Task: estimate the DFT (r2SCAN) result for Zn2Ni3W(1 1 0) (P4/mmm, #123) (5.6 Å film).
Answer: mean nearest-neighbour (NN) spacing 2.477 Å, height difference between the highest and lowest nuclei in the film 3.929 Å and shortest interatomic distance 2.402 Å

Task: estimate the hybrid DFT (HSE06) result for the (001) surface of UPb2TeO8 (P21/c) (7.9 Å film).
Answer: mean nearest-neighbour (NN) spacing 1.953 Å, height difference between the highest and lowest nuclei in the film 7.628 Å and shortest interatomic distance 1.790 Å

Task: estimate the DFT (r2SCAN) result for the (100) surface of Mg2Cd3Te5 (C2) (15.3 Å film).
Answer: mean nearest-neighbour (NN) spacing 2.741 Å, height difference between the highest and lowest nuclei in the film 15.04 Å and shortest interatomic distance 2.609 Å

Q: What does hybrid DFT (HSE06) give for Al4GaSb5(1 0 0) (I-4m2, #119) (8.7 Å film)?
A: The mean nearest-neighbour (NN) spacing is 2.654 Å, the height difference between the highest and lowest nuclei in the film is 7.131 Å and the shortest interatomic distance is 2.634 Å.

Task: estimate the DFT-PBEsol result for a film, in (010) orientation, of NiRb2S2 (about 11 Å thick (on the ordered crystal's own axes), with O for the outermost S).
Answer: mean nearest-neighbour (NN) spacing 2.436 Å, thickness d from the bottommost to the topmost atom 8.734 Å and distance from a substituted site to the nearest host atom in the film 2.057 Å

Q: What does DFT (r2SCAN) give for AlPtTa(1 1 0) (F-43m, #216) (14.9 Å film)?
A: The mean nearest-neighbour (NN) spacing is 2.566 Å, the height difference between the highest and lowest nuclei in the film is 12.76 Å and the shortest interatomic distance is 2.461 Å.

Task: estimate the DFT (r2SCAN) result for LaCaBa(1 0 0) (P4/nmm, #129) (9.8 Å film).
Answer: mean nearest-neighbour (NN) spacing 3.764 Å, height difference between the highest and lowest nuclei in the film 8.320 Å and shortest interatomic distance 3.390 Å

Q: What does DFT (r2SCAN) give for Ag3PdLa4(1 1 0) (P4/mmm, #123) (13.2 Å film)?
A: The mean nearest-neighbour (NN) spacing is 3.098 Å, the height difference between the highest and lowest nuclei in the film is 10.93 Å and the shortest interatomic distance is 2.905 Å.

Q: What does DFT (r2SCAN) give for AlAu3Mn2(1 1 0) (P4mm, #99) (7.1 Å film)?
A: The mean nearest-neighbour (NN) spacing is 2.688 Å.

Task: estimate the hybrid DFT (HSE06) result for the (100) surface of ZnSb2 (P43212) (8.9 Å film).
Answer: mean nearest-neighbour (NN) spacing 2.665 Å, height difference between the highest and lowest nuclei in the film 8.357 Å and shortest interatomic distance 2.637 Å

Q: What does DFT-PBEsol give for a film, in (101) orientation, of TaAs2 (tantalum diarsenide) (about 10 Å thick, with P for the outermost As)?
A: The mean nearest-neighbour (NN) spacing is 2.609 Å, the thickness d from the bottommost to the topmost atom is 8.297 Å and the distance from a substituted site to the nearest host atom in the film is 2.547 Å.

Task: estimate the DFT (r2SCAN) result for AlIn3N2As2(0 1 0) (Cm, #8) (9.1 Å film).
Answer: mean nearest-neighbour (NN) spacing 2.159 Å, height difference between the highest and lowest nuclei in the film 8.520 Å and shortest interatomic distance 1.833 Å

Task: estimate the DFT (r2SCAN) result for Sn2Pd8Pt(0 0 1) (Immm, #71) (17.8 Å film).
Answer: mean nearest-neighbour (NN) spacing 2.689 Å, height difference between the highest and lowest nuclei in the film 16.21 Å and shortest interatomic distance 2.632 Å

Q: What does DFT (r2SCAN) give for V2Ti(1 1 0) (I4/mmm, #139) (4.3 Å film)?
A: The mean nearest-neighbour (NN) spacing is 2.336 Å, the height difference between the highest and lowest nuclei in the film is 2.106 Å and the shortest interatomic distance is 2.232 Å.

Task: estimate the DFT-PBEsol result for Al2Mn(0 1 0) (Fddd, #70) (5.9 Å film).
Answer: mean nearest-neighbour (NN) spacing 2.509 Å, height difference between the highest and lowest nuclei in the film 5.124 Å and shortest interatomic distance 2.466 Å

Q: What does DFT (r2SCAN) give for the (10-10) surface of BaNiGa2 (R-3m) (7.2 Å film)?
A: The mean nearest-neighbour (NN) spacing is 2.598 Å, the height difference between the highest and lowest nuclei in the film is 6.054 Å and the shortest interatomic distance is 2.299 Å.

Q: What does DFT-PBEsol give for a (11-20) film of In3Te2 (about 9 Å thick, with Sc for the outermost In)?
A: The mean nearest-neighbour (NN) spacing is 2.926 Å, the thickness d from the bottommost to the topmost atom is 7.034 Å and the distance from a substituted site to the nearest host atom in the film is 2.833 Å.

Task: estimate the DFT-PBEsol result for a film, in (10-10) orientation, of CrGe (chromium monogermanide) (about 12 Å thick, with Ga for the outermost Ge).
Answer: mean nearest-neighbour (NN) spacing 2.402 Å, thickness d from the bottommost to the topmost atom 9.786 Å and distance from a substituted site to the nearest host atom in the film 2.479 Å

Task: estimate the DFT-PBEsol result for InPt2Pu2(1 0 0) (P4/mbm, #127) (11.3 Å film) (remark: not the ground state).
Answer: mean nearest-neighbour (NN) spacing 2.831 Å, height difference between the highest and lowest nuclei in the film 9.974 Å and shortest interatomic distance 2.785 Å

Q: What does hybrid DFT (HSE06) give for AuCsSe2S(0 0 1) (C2/c, #15) (7.0 Å film)?
A: The mean nearest-neighbour (NN) spacing is 2.537 Å, the height difference between the highest and lowest nuclei in the film is 6.273 Å and the shortest interatomic distance is 2.222 Å.

Q: What does DFT (r2SCAN) give for the (1 0 0) surface of ScNi2B2C (scandium nickel borocarbide) (I4/mmm, #139) (5.0 Å film)?
A: The mean nearest-neighbour (NN) spacing is 1.792 Å, the height difference between the highest and lowest nuclei in the film is 3.470 Å and the shortest interatomic distance is 1.437 Å.

Q: What does DFT (r2SCAN) give for CrNa2KO4(1 0 0) (I-42m, #121) (5.7 Å film)?
A: The mean nearest-neighbour (NN) spacing is 1.932 Å, the height difference between the highest and lowest nuclei in the film is 4.659 Å and the shortest interatomic distance is 1.659 Å.

Task: estimate the DFT (r2SCAN) result for SnY4Te4(0 1 0) (C2/m, #12) (8.6 Å film).
Answer: mean nearest-neighbour (NN) spacing 2.980 Å, height difference between the highest and lowest nuclei in the film 7.049 Å and shortest interatomic distance 2.921 Å

Q: What does r2SCAN+rVV10 give for a 2D sheet of GeI2 (germanium diiodide) (P6_3mc, #186) (4 layers)?
A: The mean nearest-neighbour (NN) spacing is 3.001 Å, the thickness d from the bottommost to the topmost atom is 24.19 Å and the average layer-to-layer distance is 6.897 Å.

Task: estimate the DFT (r2SCAN) result for In2AuNi(10-10) (P-3m1, #164) (14.4 Å film).
Answer: mean nearest-neighbour (NN) spacing 2.600 Å, height difference between the highest and lowest nuclei in the film 12.86 Å and shortest interatomic distance 2.564 Å

Q: What does DFT (r2SCAN) give for AlBiO3(1 0 0) (Pnma, #62) (10.8 Å film)?
A: The mean nearest-neighbour (NN) spacing is 1.955 Å, the height difference between the highest and lowest nuclei in the film is 10.18 Å and the shortest interatomic distance is 1.801 Å.

Task: estimate the DFT (r2SCAN) result for the (10-10) surface of Zr2Si (P-62m) (19.0 Å film).
Answer: mean nearest-neighbour (NN) spacing 2.757 Å, height difference between the highest and lowest nuclei in the film 17.43 Å and shortest interatomic distance 2.673 Å

Task: estimate the DFT (r2SCAN) result for SnCu2P2(10-11) (P-3m1, #164) (11.8 Å film).
Answer: mean nearest-neighbour (NN) spacing 2.376 Å, height difference between the highest and lowest nuclei in the film 9.713 Å and shortest interatomic distance 2.270 Å

Task: estimate the r2SCAN+D3(BJ) result for a sheet of ZrTi3Se8 (R-3m) (1 layer).
Answer: mean nearest-neighbour (NN) spacing 2.572 Å, thickness d from the bottommost to the topmost atom 3.096 Å and lattice constant a 7.213 Å

Q: What does DFT (r2SCAN) give for D024 Pt3Zr(0001) (P6_3/mmc, #194) (11.5 Å film)?
A: The mean nearest-neighbour (NN) spacing is 2.792 Å, the height difference between the highest and lowest nuclei in the film is 9.230 Å and the shortest interatomic distance is 2.775 Å.

Q: What does hybrid DFT (HSE06) give for PbFrCO3F(11-20) (P-6m2, #187) (5.4 Å film)?
A: The mean nearest-neighbour (NN) spacing is 1.853 Å, the height difference between the highest and lowest nuclei in the film is 4.581 Å and the shortest interatomic distance is 1.256 Å.

Q: What does DFT (r2SCAN) give for RhLiRbF6(11-20) (P312, #149) (10.5 Å film)?
A: The mean nearest-neighbour (NN) spacing is 1.964 Å, the height difference between the highest and lowest nuclei in the film is 9.777 Å and the shortest interatomic distance is 1.712 Å.